Within PBEsol, intergranular chlorine diffusion along the Σ3(112)[1-10] symmetrical tilt boundary in fcc copper (remark: the same calculation in r2SCAN missed its lab check) is found to have an E(substitutional Cl) − E(most stable Cl state there) of 0.00 eV, a ΔE(Cl_Cu–V_Cu) vs. the lowest-energy Cl configuration there of 0.33 eV and an energy penalty for Cl as an interstitial or interstitialcy relative to its most stable state there of 0.71 eV. Cl migration in bulk fcc Au was studied in r2SCAN (remark: this method missed its lab check), where its E(substitutional Cl) − E(most stable Cl state there) equals 0.19 eV and its ΔE(Cl_Au–V_Au) vs. the lowest-energy Cl configuration there equals 0.00 eV.